{"compound": "Cu8P2S5(111) slab", "space_group": "No. 8", "method": "r2SCAN", "surface energy [J/m2]": 0.32}
{"compound": "Ir5Mg2Nb5Sb2Zn3(011) slab", "space_group": "No. 44", "method": "r2SCAN", "remark": "may be polar", "surface energy [J/m2]": 1.76}